According to GGA-PBEsol, CdAg<sub>2</sub>SiS<sub>2</sub>Se<sub>2</sub> [C2] has a bulk elastic modulus of 60 GPa.